Computed values

r²SCAN+D4 gives KNa2H2F in Amm2 a reciprocal of the direction-averaged inverse hole effective mass of 1.677 m0, a maximum zone-centre phonon frequency ω_max of the modelled cell of 930.1 1/cm and a mixing energy relative to K3H2F and Na3H2F in the I4/mmm structure of 46.03 meV atom⁻¹.